Within HSE, a neutral vacant As site (site 4 of 4) in In5AlP2As4 (space group P3m1, trigonal) (48-atom simulation cell) (remark: doubtful) is found to have a total spin magnetic moment of the cell of 0.500 μB and a maximum local spin moment of 0.059 μB.
Within r²SCAN, a neutral Ir vacancy (site 1 of 2) in La8Ir5Ni (space group I-4) (28-atom cell) is found to have a mean radial displacement of the defect's first coordination shell (positive outward) of 0.018 angstrom and a maximum host-atom displacement of 0.120 angstrom.
Sb2SeTe2 (space group P-1, triclinic) was studied in rev-vdW-DF2, where its calculated energy separation between the highest filled and lowest empty states equals 0.151 eV.
Within r²SCAN, Fe substituting for Pd in intermetallic BaPdAg2In4 (space group R-3m, rhombohedral) (1 out of 4) is found to have a DOS within ~0.4 eV of EF of 0.392 states/eV per atom, a spin polarization P close to the Fermi level of -1.53 % and a maximum local spin moment of 2.736 μB.
Within r²SCAN, intermetallic Mg4Ag3 (space group I4/mmm, tetragonal) is found to have an E_f of -0.19 eV/atom.
Zr2MoSi6 (zirconium molybdenum silicide) (space group C222, orthorhombic) was studied in r²SCAN, where its DOS within ~0.2 eV of EF equals 0.240 states/eV per atom.
Within SevenNet-l3i5 (machine-learned potential), a neutral Zn-on-Al antisite in CaZnAl (space group C2/m) (36-atom cell, from the pure elements) is found to have a formation enthalpy of 0.12 eV.
Within r²SCAN, the (110) surface of Ir3Se2Te4 (space group C2/m) (7.7 Å film) is found to have a DOS within ~0.2 eV of EF of 0.498 states/eV per atom.
Pb substituting for Al in intermetallic Cu9GaAl2 (space group P4/mmm, tetragonal) (1 out of 8) was studied in r²SCAN, where its DOS within ~0.4 eV of EF equals 0.278 states/eV per atom.
Within r2SCAN+rVV10, intermetallic IrNiCuAg4 (space group Cm, monoclinic) (remark: doubtful: it includes the strain energy of another functional's geometry) is found to have an E_f of 0.31 eV/atom.
A sheet of In7GaSe8 (space group Cm) (1 layer) was studied in r2SCAN+D3(BJ)-ATM (remark: doubtful), where its CBM depth below vacuum equals 4.16 eV.
Bi substituting for Sn in MgSnP2O8 (space group C2/m) (1 in 4) was studied in r²SCAN, where its a equals 7.982 angstrom, its lattice constant b equals 5.293 angstrom, its c lattice constant equals 6.606 angstrom, its average distance from the dopant site to its 6 nearest neighbors equals 2.239 angstrom and its per-atom volume change ΔV/V0 equals 2.095 %.